r²SCAN predicts that IrMnYGe$_{2}$ (space group F222, #22) has a lattice constant a of 5.730 Å, a lattice parameter b of 5.728 Å, a lattice parameter c of 10.68 Å, a crystal density of 9.124 g cm⁻³, a mean nearest-neighbor separation of 2.603 Å and a mean nearest-neighbour (NN) distance of iridium for a coordination number of 4 of 2.482 Å.
B1WC gives Ga$_{2}$O$_{3}$ (space group R3m, #160) (-1% biaxial strain parallel to (0001)) a calculated bandgap of 3.59 eV. As measured, unstrained Ga2O3 (C2/m) has a band gap of 4.9 eV (bulk).